First-principles data

unsupported (011) nanosheet comprising 8 cationic layers of orthorhombic Pca21-HfO2, polar axis along c, 3 HCl adsorbed on each surface per 37 Å² cell / r2SCAN+rVV10 (remark: not checked against measurements; it may have no barrier to the lower form; sensitive to the arrangement of H; only metastable; the k-mesh can miss a band edge) / electron affinity of the P+ face measured from the bulk EC: 2.89 eV / depth of the bulk conduction band minimum below the vacuum level of the negative polar face: 3.48 eV
unsupported (101) nanosheet comprising 5 cationic layers of t-Hf0.5Zr0.5O2 (P42/nmc), hkl relative to a 3.6 Å × 3.6 Å × 5.2 Å cell, alternating Hf and Zr cation planes, each surface covered with 5 H2O per 45 Å² cell / one-shot HSE06 on r2SCAN+rVV10 orbitals and geometries (remark: not checked against measurements; some molecules are loosely bound and turn easily; sensitive to the arrangement of H; the k-mesh can miss a band edge) / electron affinity (E_vac − bulk EC), higher-E_vac face: 0.93 eV / bulk-referenced electron affinity (lower-vacuum-level side): 0.04 eV
slab model of the monoclinic ZrO2 (100) surface (P21/c, free-standing, 6 cation layers), double-sided HCl adsorption, 2 per side per 28 Å² cell / r2SCAN+rVV10 (remark: not checked against measurements; sensitive to the arrangement of H; the k-mesh can miss a band edge) / Eea relative to the bulk conduction-band edge (mean of both sides): 4.50 eV